Computed values

r2SCAN meta-GGA gives orthorhombic Ge5 La1 [Immm] a width of the hyperbolic region of 0.00 eV and an average imaginary part of the interband relative permittivity (800–2500 nm) of 41.
r2SCAN meta-GGA gives tetragonal Ca1 Ru2 Sb2 [I4/mmm] an intraband plasma frequency of 3.65 eV, a Fermi velocity vF (rms) of 5.84 ×10⁵ m/s, an electrical resistivity times electron MFP of 21.9 ×10⁻¹⁶ Ω m², a lowest free-carrier plasma energy of 3.23 eV, a maximum plasma frequency of 4.37 eV and a figure of merit ρλ along the optimal transport axis of 16.3 ×10⁻¹⁶ Ω m².